Computed values

ωB97M-V/C-PCM//B3LYP-D4 run on OH⁻/N(CH3)4⁺ etching of the Ge-H bond of GeH3-H in water, associative mechanism, 3 additional explicit waters, preformed etchant complex at 1 mol/L (remark: this method missed its lab check; the change with temperature is unreliable; rough, as its top isn't a saddle; ωB97M-V's barriers for Ge and SiGe are far above those from measured etch rates) finished: base-10 logarithm of the per-bond Eyring rate in s⁻¹ at 80 °C and a pre-associated etchant concentration of 1 mol L⁻¹ = -4.9
HSE06 ΔSCF on r2SCAN+rVV10 geometries run on monoclinic ZrO2(-111) hydroxylated to 4.5 bridged OH groups/nm², C atom (bonded to H and 2 N; C-N 1.33 to 1.35 Å) of intact adsorbed 1,2,4-triazole, 0.75 nm⁻² coverage (remark: not checked against measurements) finished: core-level C 1s binding-energy shift (relative to C bonded to H and 2 N in gaseous triazole, 1.32 and 1.36 Å from its heavy neighbours) = -0.76 eV
harmonic transition-state theory on r2SCAN+rVV10//rev-vdW-DF2 run on the reaction Rh(acac)(CO)2* → Rh(CH3C(O)CHC(CH2)O)(CO)2* + H* on Rh(211) precovered with 4.5 Si per nm², 1.78 nm² cell, acac: acetylacetonate (remark: the same calculation in rev-vdW-DF2 missed its lab check on clean surfaces' barriers; the slab's lower magnetic state isn't used; may be too fast, as any rise to the separated fragments isn't counted) finished: log10 of the rate constant of the forward reaction in s⁻¹ at 200 °C = 7.3, log10 of the rate constant of the forward reaction in s⁻¹ at 300 °C = 8.2, log10 of the rate constant of the forward reaction in s⁻¹ at 400 °C = 8.9, common logarithm of the reaction probability per molecule striking the surface from the gas at 300 °C = 0.0
r2SCAN meta-GGA run on bixbyite In2O3, nearest-neighbor Ti(In)–Mg(In) pair, defect charge 0, sites: In (6 × O at 2.18 Å) and In (6 × O at 2.13–2.23 Å) finished: QTAIM charge of a single O atom 3.0 Å away from the defect centre = -1.28 e, average net Bader charge of 2 oxygen atoms at a distance of 3.5 Å from the defect centre = -1.33 e, QTAIM charge of a single O atom 3.6 Å away from the defect centre = -1.27 e, QTAIM charge of a single In atom 4.3 Å away from the defect centre = 1.92 e, QTAIM charge of a single In atom 4.4 Å away from the defect centre = 1.92 e, QTAIM charge of a single In atom 4.9 Å away from the defect centre = 1.92 e
r2SCAN meta-GGA run on oxygen vacancy near the a-La2O3/a-SiO2 interface, site in the amorphous La2O3 film, 4.9 Å off interface 1, CN = 4 (La) (remark: one site in one model; includes a wider rearrangement of the stack; the carrier is trapped on other atoms nearby; not converged with the cell's size; the same calculation in HSE06 missed its lab check) finished: defect effective U parameter centered on charge state 0 = 0.34 eV
HSE06 hybrid DFT run on oxygen vacancy near the a-Al2O3/a-SiO2 interface, a-Al2O3 side of interface 1, d = 2.6 Å (remark: one site in one model; shallow levels aren't counted; includes a wider rearrangement of the stack; a lower structure may be missing) finished: most stable defect charge state with the Fermi energy at the amorphous Al2O3 valence-band edge = 2 e, stable charge state at the CBM of amorphous Al2O3 = -2 e
GGA-PBEsol run on Al3Sc (Pm-3m), L12 structure, under a constant hydrostatic pressure of 8 GPa, in tension along [100], other stresses relaxed, stress and strain counted from the hydrostatic state (remark: past the first instability in r2SCAN) finished: true axial stress σ_t under 17.5% tensile strain = 21.4 GPa, true axial stress σ_t under 20% tensile strain = 22.7 GPa, true axial stress σ_t under 22.5% tensile strain = 23.9 GPa, true axial stress σ_t under 25% tensile strain = 24.8 GPa, true axial stress σ_t under 27.5% tensile strain = 25.3 GPa, true axial stress σ_t under 30% tensile strain = 25.5 GPa
LAK with a full core hole on r2SCAN geometries run on Ga2O3 in the amorphous state, O atom (neighbours Ga at 1.86 Å (which has 4 O), Ga at 1.87 Å (4 O), Ga at 1.92 Å (4 O); 2.36 Å from the defect) at an O vacancy (charge 0; the missing O was bonded to 3 Ga; nearest metals Ga at 1.6 Å, Ga at 1.8 Å, Ga at 2.1 Å, Ga at 3.1 Å and Ga at 3.3 Å), broadening width 1 eV, energies corrected to reproduce the experimental peak in ZnO (remark: not checked against measurements; a learned potential made the glass) finished: O K-edge absorption cross section at the 1st of 4 peaks = 1.00 Mb, X-ray absorption cross-section σ at the 2nd of 4 O K-edge peaks = 0.96 Mb, O K-edge XAS peak height (absolute cross section, 3rd of 4 peaks) = 0.69 Mb, O K-edge absorption cross section at the 4th of 4 peaks = 0.51 Mb
one-shot HSE06 on r2SCAN+rVV10 orbitals and geometries run on isolated slab with 6 metal-atom layers built from bulk P21/c ZrO2 in the (-111) orientation, bare faces, Nb/N codoping (1 Nb replacing Zr, 1 N replacing O) per 44 Å², in the outermost cation layer (remark: the same calculation in r2SCAN+rVV10 missed its lab check) finished: segregation energy from the film center, negative if favorable = -0.497 eV per Nb
transition-state theory on rev-vdW-DF2//r2SCAN+rVV10 run on (101) face of α-cristobalite (SiO2) bearing 4.9 single silanols (≡Si–OH) per square nanometre, reaction O-GeH3* + H2O → O-GeH2(OH)* + H2 (co-reactant's ligand exchange; following O-H* + Ge2H6 → O-GeH3* + GeH4; the grafted Ge is bonded to one O of the surface; GeH3 = germyl), 1.63 nm² surface cell (remark: r2SCAN+rVV10 missed its lab check on barriers) finished: log10 of the number of barrier crossings per second per free site from the gas at 1 Torr and 100 °C = -13.0, log10 of the number of barrier crossings per second per free site from the gas at 1 Torr and 200 °C = -10.3, log10 of the number of barrier crossings per second per free site from the gas at 1 Torr and 300 °C = -8.6, log10 of the number of barrier crossings per second per free site from the gas at 1 Torr and 400 °C = -7.3, log10(k/s⁻¹) from the adsorbed state at 100 °C = -10.6, log10(k/s⁻¹) from the adsorbed state at 200 °C = -6.2
HSE06 hybrid DFT run on beta-Si3N4, nearest-neighbor Hf(Si)–B(Si) pair, charge 0, spin 1/2, about Cs symmetry, nucleus: N with 1 B at 1.56 Å and 2 Si at 1.73 to 1.74 Å, 2.5 Å from the atom with the most spin, mean of 2 alike finished: ¹⁴N isotropic hyperfine coupling constant = 4.84 MHz, axial part b of the ¹⁴N hyperfine interaction (A∥ = a_iso + 2b) = 2.68 MHz, quadrupolar coupling constant C_Q for nitrogen-14 = -2.45 MHz, electric field gradient asymmetry parameter = 0.38, Voronoi spin population of the atom = 0.045 electrons, l = 0 projected spin population in the atom's PAW sphere = 0.002 electrons
r2SCAN meta-GGA run on a-InGaZnO (In:Ga:Zn = 3:1:2), O atom (bonded to 2 In and 2 Zn; 3.32 Å from the defect) at an O vacancy (charge 0; the missing O was bonded to 3 In; nearest metals In at 1.9 Å, In at 1.9 Å, In at 2.3 Å, Zn at 3.5 Å and Zn at 3.5 Å) (remark: such values missed their lab check; a learned potential made the glass) finished: nuclear quadrupole coupling constant C_Q of ¹⁷O = 2.75 MHz, quadrupolar asymmetry parameter η_Q = 0.53
r2SCAN+rVV10 run on ferroelectric o-phase (Pca21) ZrO2 (111) layer between two grounded Ru (0001) contacts, 6 cation planes thick, hcp Ru strained to fit the film, abrupt single-domain model, polarization counted from cubic fluorite, polarized from bottom to top, with one O vacancy just above cation plane 5 from the bottom (by its place in the cubic fluorite), on a site that is fourfold in the bulk, one per 46 Å², neutral cell, planes counted from the interface that the polarization points away from (remark: not checked against measurements) finished: mean QTAIM charge of the cations in cation plane 1 = 2.57 e, mean QTAIM charge of the cations in cation plane 2 = 2.68 e, mean QTAIM charge of the cations in cation plane 3 = 2.68 e, mean QTAIM charge of the cations in cation plane 4 = 2.68 e, mean QTAIM charge of the cations in cation plane 5 = 2.65 e, mean QTAIM charge of the cations in cation plane 6 = 2.38 e
r2SCAN meta-GGA run on a-InGaZnO (In:Ga:Zn = 1:4:1), Ga atom (bonded to 5 O; 3.42 Å from the defect) at an O vacancy (charge +2; the missing O was bonded to 2 Ga and 1 Zn; nearest metals Ga at 1.9 Å, Zn at 2.1 Å, Ga at 2.6 Å, Ga at 3.4 Å and Ga at 3.4 Å) (remark: not checked against measurements; a learned potential made the glass; includes a lasting rearrangement of the glass; without the cell's charged background, about 0.2 eV higher per unit of positive charge; with the core hole its sign may differ) finished: initial-state ΔBE(Ga 1s) vs. the Ga mean in the defect-free film = -0.14 eV, Ga 1s BE shift (initial state only, same atom, defective minus pristine) = 0.04 eV
r2SCAN+rVV10 run on CuCl(110), ligand transfer Cl* + HBr → Br* + HCl, which hands Br to a top Cu atom (originally bonded to 3 Cl), 1.60 nm² cell (remark: not checked against measurements; the whole slab distorted, so it may not be the real surface) finished: ΔE_ads before reaction (negative if bound) = -0.39 eV, energy of reaction between the separated reactants and the separated products = -0.24 eV, energy of reaction from the isolated reactants to the adsorbed products, without desorption = -0.62 eV, product desorption energy = 0.38 eV
rev-vdW-DF2 run on bare rutile TiO2(110), ordered monolayer of the phosphonic acid C11H25O3P (R-PO(OH)2 → RPO3H* + H*, R = undecyl, H* on a surface anion) (remark: not checked against measurements; sensitive to the slab's thickness; a small difference, which magnifies errors; at one density or more, protons moved, so the layer isn't quite the equation's product) finished: ΔE per added molecule (2.61 → 3.49 molecules/nm², ΔE < 0 favorable) = -2.5 eV
HSE06 on r2SCAN geometries run on amorphous gallium zinc oxide with an atomic Ga:Zn ratio of 1:1, Zn atom (neighbours O at 1.92, 2.02 and 2.19 Å; nearest metal Zn at 2.78 Å; 2.73 Å from the defect) with the most spin in its sphere at an O vacancy holding one H (charge 0; as H on metal; the missing O was bonded to 1 Ga and 3 Zn; nearest metals Zn at 1.7 Å, Zn at 2.0 Å, Ga at 2.2 Å, Zn at 2.7 Å and Zn at 3.0 Å) (remark: not checked against measurements; a learned potential made the glass; it may ionize in a larger cell; the isotropic part lacks core polarization; this form is never the stable one in HSE06) finished: a_iso(⁶⁷Zn) = 407 MHz, ⁶⁷Zn hyperfine tensor eigenvalue closest to zero = 396 MHz, intermediate-magnitude principal value of the ⁶⁷Zn hyperfine tensor = 399 MHz, zinc-67 principal hyperfine parameter A of largest magnitude = 427 MHz
HISS run on substitutional P at the Si site near the interface between SiO2 and the polar faces of 4H-SiC, 4H-SiC(000-1)/SiO2, C face, interface 2, 1.4 Å inside the SiC, site coordination 4 C (remark: one site in one model; shallow levels aren't counted) finished: charge state of lowest formation energy for E_F from E_v to E_c of 4H-SiC = 1 e
ωB97M-V//ωB97X-D3(BJ) run on gas-phase dissociative electron attachment e⁻ + MgCp(CF3) → MgCp⁻ + CF3 (remark: not checked against measurements) finished: thermochemical reaction threshold ΔE(0 K) = 2.09 eV
r2SCAN-D4/SMD//B3LYP-D4 with no outer waters run on aqueous conversion of [Cu(C5HF6O2)(H2O)4]⁺ (octahedral, doublet, ligand bound by 2 carbonyl O) to [Cu(C5HF6O2)(H2O)3]⁺ (square pyramidal, doublet, ligand bound by 2 carbonyl O), balanced by liquid water; ligand, in any protonation state: hexafluoroacetylacetonate (remark: not checked against measurements) finished: standard Gibbs free energy change at 25 °C = 3.5 kJ mol⁻¹
LAK on r2SCAN geometries run on BAs:Mg (F-43m, [Mg] = 2.3×10²¹ cm⁻³, 6.25% of the B sublattice), periodic neutral impurities, r2SCAN lattice of the undoped host, spin-orbit coupling neglected (remark: not checked against measurements) finished: hole–dopant coupling strength (RMS matrix element × cell volume, Δk = 0.93 Å⁻¹, 0.52 eV from the VBM) = 160 eV Å³
HSE06 on r2SCAN geometries run on amorphous indium zinc oxide with an atomic In:Zn ratio of 2:1, In atom (bonded to 5 O at 2.05 to 2.25 Å), defect-free, melt-quenched sample 7 (remark: such values missed their lab check, which had only other elements; a learned potential made the glass) finished: ¹¹⁵In C_Q = -209 MHz
HSE06 on r2SCAN+rVV10 geometries run on polar orthorhombic (Pca21) Hf0.5Zr0.5O2 with Sc on 12.5% of the cation sites and compensating vacancies on 3.12% of the O sites, (111) film at +2% biaxial strain, one quasi-random Hf14Zr14Sc4O62 cell, uniform polarization reversal with oxygen crossing the cation planes, through Pbcm (remark: the polar phase is strongly distorted) finished: calculated electronic band gap (at the transition state) = 5.1 eV
r2SCAN meta-GGA run on amorphous HfO2 surface with 6.7 nm⁻² OH, modified by OH→Cl replacement at 1.7 nm⁻², recoil ejection of Cl from the surface, Cl recoil perpendicular to and away from the surface, site 2.32 Å below the outermost atom, 2 Cl–Hf surface bonds, cell area 1.19 nm², 0 K (remark: a learned potential made the glass; on a coarse k-mesh that may miss the band edges) finished: calculated slab E_g before the momentum kick = 4.38 eV